DFT results

α-cristobalite SiO2(101) at a hydroxyl coverage of 4.9 nm⁻² (one OH per silanol Si), reaction O-GaEt2* + N2O → O-GaEt(OEt)* + N2 (oxidant's insertion; following O-H* + GaEt3 → O-GaEt2* + C2H6; the grafted Ga is bonded to one O and one OH of the surface), slab area 1.63 nm² per cell by RPBE//r2SCAN+rVV10 (remark: not checked against measurements) → activation barrier (from the adsorbed state) 1.72 eV, transition-state energy (relative to the separated reactants) 1.85 eV, reverse barrier (from the adsorbed products) 4.54 eV, overall barrier (largest rise from any state to a later one, desorption included) 1.85 eV
slab of Si(110) whose top-layer atoms are each capped with one H, etch step (*Si)(*SiH)Si(OH)2 + HF(g) → (*Si)SiF(OH)2 + *SiH2 (HF breaking the Si-Si chain bond; once the site has reacted with 1 H2O), supercell cross-section 1.25 nm² by HSE06-D3(BJ)//r2SCAN+rVV10 with a ωB97M-V cluster correction (remark: r2SCAN+rVV10 missed its lab check on barriers) → activation barrier (from the adsorbed state) 1.80 eV, transition-state energy (relative to the separated reactants) 1.30 eV, reverse barrier 1.96 eV
a-Al2O3 surface, F surface density 7.2 nm⁻², ligand transfer F* + NbCl5 → Cl* + NbFCl4, which hands Cl to a top Al atom (originally bonded to 2 O and 2 F), 1.11 nm^2 surface supercell by ωB97M-V//r2SCAN+rVV10 (remark: r2SCAN+rVV10 missed its lab check on barriers; a higher saddle may lie on the way; one patch of a glass that a learned potential made; the surface is metastable, as it has a lower form) → activation barrier (from the adsorbed state) 0.66 eV, transition-state energy (relative to the separated reactants) -0.84 eV, reverse barrier (from the adsorbed products) 0.16 eV, overall barrier (largest rise from any state to a later one, desorption included) 1.42 eV
clean Ge(001)-2x1, reaction GeH3SiH3(g) → GeH3* + SiH3* (dissociative adsorption; the two halves go to facing atoms of two dimer rows) at whichever two nearby dimer atoms give the lowest path (bare Ge and bare Ge), periodic surface cell, 2.56 nm² by r2SCAN+rVV10 (remark: this method missed its lab check on barriers) → activation barrier (from the adsorbed state) 0.55 eV, transition-state energy (relative to the separated reactants) -0.06 eV, reverse barrier 1.49 eV, overall barrier (largest rise from any state to a later one) 0.55 eV